Computed values

Y3GaS2 (C2/m), (10-1) surface
functional: DFT-r2SCAN
γ_surf: 0.77 J/m²

ScReAl (001) (Imma)
functional: DFT-r2SCAN
γ_surf: 2.03 J/m²

Pt7InSb2 (116) (I4/mmm)
functional: r2SCAN+rVV10
γ_surf: 1.51 J/m²

Pb2PtO6 (P42/mnm), temperature: 300
functional: Boltzmann equation in the hybrid HSE06
directionally averaged HSE06 κ_L at room temperature: 11.3 W/(m·K)
lowest principal lattice thermal conductivity (LTC) at room temperature from an HSE06 phonon BTE calculation: 11.06 W/(m·K)
anisotropy factor κ_lat(max)/κ_lat(min) at room temperature from the BTE with the HSE06 hybrid functional: 1.04
mean relative phonon linewidth at room temperature (BTE, HSE06): 1.37 %
proportion of lattice thermal conductivity due to interband phonon tunnelling at room temperature (Boltzmann transport, HSE06): 3.60 %

CdIn2GeN4 (I-42m)
functional: DFT-r2SCAN
formation enthalpy: -0.09 eV/atom

SrPdIn4 (Cmcm)
functional: DFT-r2SCAN
shear elastic modulus: 28 GPa
Young's modulus: 73 GPa

Sc3As2 (Pnma), (201) surface
functional: DFT-r2SCAN
γ_surf: 1.18 J/m²

cubic GeTe (111)
functional: DFT-r2SCAN
remark: perhaps lowered by a distortion
γ_surf: 0.22 J/m²

Zn3TeS2 (Cc)
functional: DFT-r2SCAN
formation enthalpy: -0.80 eV/atom

RaZnOS (Cmcm)
functional: DFT-HSE06
lattice contribution to the a-axis thermal conductivity at room temperature (HSE06 + BTE): 2.81 W/(m·K)
κ_lat along the b axis at room temperature from the phonon Boltzmann equation in HSE06: 2.12 W/(m·K)
HSE06 κ_ph(300 K) along the crystallographic c axis from the Peierls–Boltzmann equation: 3.64 W/(m·K)
phonon mean free path at 50% cumulative lattice thermal conductivity at room temperature (BTE, HSE06): 34.3 nm
HSE06-BTE average κ_lat at room temperature with no isotope scattering: 2.87 W/(m·K)
relative contribution of four-phonon processes to the scattering of heat-carrying modes at room temperature, from the Boltzmann transport equation with HSE06: 10.1 %

Ru3ZnSi2 (P4/mmm)
functional: DFT-r2SCAN
formation enthalpy: -0.50 eV/atom

Ag2GaBS4 (I-4), temperature: 600, phases: crystal
functional: r2SCAN+rVV10
AIMD crystal volume at 600 K: 18.82 Å3/atom

Lu5Pb3 (0001) (P6_3/mcm)
functional: DFT-r2SCAN
γ_surf: 1.05 J/m²

InAlS2 (P3m1), gap: HSE06, wavelength: 589, thickness: 500
functional: r2SCAN with spin-orbit coupling, by independent particles and with the shift to HSE06's gap
spread in the absorption edge across light polarizations with SOC: 0.46 eV
upper limit of solar power conversion efficiency (PCE) for a 500 nm film with SOC included: 22.0 %
high-frequency dielectric constant in the independent-particle approximation with spin-orbit coupling: 6.87

SbTeSe3 (P-1), (10-2) surface
functional: r2SCAN+rVV10
γ_surf: 0.18 J/m²

In3AlAs4 (P-43m), (210) surface
functional: DFT-r2SCAN
γ_surf: 0.86 J/m²

BeCN2 (I-4m2)
functional: DFT-r2SCAN
shear elastic modulus: 39 GPa
Young's modulus: 107 GPa

Zr2Ga (I4/mcm)
functional: DFT-r2SCAN
ρ_el-ph (T = 300 K, lowest-resistivity direction): 26.51 μΩ·cm

MnFe8 (I4/mmm), (001) surface
functional: DFT-r2SCAN
γ_surf: 2.31 J/m²

Y4TaN5 (I4)
functional: DFT-r2SCAN
resistivity ρ at 300 K: 27.3 μΩ·cm

rhombohedral C60 polymer (C)
functional: DFT-HSE06
theoretical lowest direct bandgap: 1.45 eV
measured: C (diamond, Fd-3m): smallest direct gap = 7.02 eV (single crystal, 295 K, reflectance)

Ag3AsS4 (Pmn21)
functional: an optimally tuned hybrid (PBE-based)
tuned short-range Fock exchange fraction α: 24.7 %
spread of the WF selected for tuning: 3.26 Å²

Sr3GeO5 (I4cm)
functional: TASK
excess of the minimum direct energy gap over E_g (DFT, TASK functional): 0.00 eV

Pm6ZnS4 (Cmcm)
functional: r2SCAN, with independent particles
k (film, λ = 365 nm): 1.46
film refractive index at 365 nm: 1.59